compound, space group, case, method, remark, result
TiNb4Mo5, "P4/mmm, tetragonal", -, HSE, -, average DOS within approximately ±0.2 eV of the Fermi level 0.740 states/eV per atom
CaZn2GaAl, I-4m2, "(100) surface, 8.1 Å film", GGA-PBEsol, doubtful, vacuum work function 3.9 eV
AsSeS, "P1, triclinic", -, r2SCAN+D3(BJ), -, calculated maximum gap around the Fermi energy 1.408 eV; calculated energy gap between occupied and unoccupied states 1.408 eV
Zn3SiGe2P6, "C2, monoclinic", -, GGA-PBEsol, -, hole effective mass (harmonic mean over directions) 0.193 m0; polycrystalline shear modulus in the Voigt-Reuss-Hill approximation 51.62 GPa; Young's modulus (Voigt–Reuss–Hill average) 129.2 GPa; highest Γ-point phonon frequency of the simulation cell 467.7 cm^-1; mixing energy relative to ZnGeP2 and ZnSiP2 in the P-4m2 structure -0.470 meV per atom; VRH Poisson's ratio 0.252
Mn4LiCo7Si4, "Amm2, orthorhombic", mid pair, HSE, doubtful: it includes the strain energy of another functional's geometry, energy of the pair relative to the two isolated defects 0.266 eV
ErPd2Si2, "I4/mmm, tetragonal", "Ca_Er, 1 out of 5", r²SCAN, -, substitution energy 0.0 eV
Cs2InBr2Cl3, Fmm2, -, GGA-PBEsol, doubtful, hole effective mass (harmonic mean over directions) 1.824 m0
TiMo2Si2C5, "P3m1, trigonal", "neutral V_C (site 2 of 5), supercell of 40 atoms", r²SCAN, -, average DOS within approximately ±0.4 eV of the Fermi level 0.457 states/eV per atom
MnAu12Cu3, P4/mmm, "neutral Cu-on-Au antisite (site 1 of 5), 32-atom cell", GGA-PBEsol, -, degree of spin polarisation around EF -11.39 %; total magnetization of the cell 8.963 μB; maximum site-projected spin moment 4.132 μB
Cs2BaThS4, "P2/m, monoclinic", "As_S (next to 1 Th), doped with 12.5% arsenic", HSE, -, calculated energy gap between occupied and unoccupied states 1.105 eV; total magnetization of the cell 1 μB; maximum site-projected spin moment 0.599 μB
SrPd2Si2, I4/mmm, "(100) surface, 8.5 Å film", HSEsol, -, vacuum work function 3.8 eV
Ti4CuGaN2 (11-20), "P-6m2, hexagonal", 7.4 Å slab, r²SCAN, -, calculated band gap 0.0 eV
Nb3Te, Pm-3n, "Re substituting for Nb, 1 in 24", r2SCAN+D3(BJ)-ATM, -, substitution energy 1.4 eV
IrRh3P8, "P1, triclinic", -, HSE, -, average distance between Ir and its 6 nearest neighbours 2.356 angstrom
Rb2FeH4, "I4/mmm, tetragonal", -, LDA, -, maximum site-projected spin moment 1.977 μB
Ti6NbMoC4, "R3m, rhombohedral", "neutral V_Ti (site 1 of 2), 24-atom cell, μi = μi(pure element)", r²SCAN, -, E_form 4.2 eV